When FrNa4Br5 (Immm) is calculated with DFT-r2SCAN, the volume is 32.4 Å³ per atom.
When monoclinic ordered BiTa0.5Nb0.5O4 (#3) is calculated with DD-r2SCANH+SOC, the calculated electronic band gap is 3.48 eV.
We ran DFT-r2SCAN on monoclinic ordered BeHg0.5Zn0.5Se2 (#8) (under +3.6% shear between [100] and [010]) and found that its E_strain is 2.241 meV/atom and its tangential stress is 0.933 GPa.
When ScPtAl (P-62m) is calculated with HISS+SOC, the volume is 17.3 Å³ per atom.
When Al4NP2As (P-4m2) is calculated with DFT-PBEsol, the GH is 48.88 GPa, the Young's modulus E in the Hill approximation is 125.7 GPa, the single-crystal elastic constant C11 is 179.3 GPa, the single-crystal elastic constant C12 is 55.66 GPa and the single-crystal elastic constant C13 is 75.31 GPa.
When ScFeO3 (Amm2) (on the lattice of TiFeO3) is calculated with PBEsol+SOC, the net magnetization is 0.80 μB per atom.
We ran BLYP on tetragonal CaGa2Te4 (#111) (remark: doubtful: it includes the strain energy of another functional's geometry) and found that its formation energy per atom is -0.66 eV per atom.
We ran DFT-PBEsol on cubic MnZn12 (#204) (in the MnAl12 lattice) and found that its nearest-neighbor distance averaged over all atoms is 2.663 Å and its average of the 11 shortest interatomic distances from the Zn site is 2.769 Å.
When tetragonal SrGaSi (#109) is calculated with OFR2, the mean density of states in a window of roughly ±0.2 eV centred on EF is 0.414 states/eV per atom.
We ran MACE-MPA-0 (machine-learned potential) on tetragonal NbMoCu6 (#123) and found that its single-crystal elastic constant C44 is 91.23 GPa, its Poisson's ratio νH in the Hill approximation is 0.395, its vL (polycrystal) is 5.144 km/s, its speed of sound (shear waves, polycrystal) is 2.147 km/s and its ΘD (elastic) is 305.2 K.
We ran DFT-PBEsol on monoclinic ZrMo2O8 (#15) (-2.4% strain along [010], no Poisson relaxation) (remark: without LO-TO splitting) and found that its ω_max(Γ) is 1002 cm-1.
When tetragonal Ag2Cu (#129) is calculated with HSEsol, the calculated electronic band gap is 0.00 eV.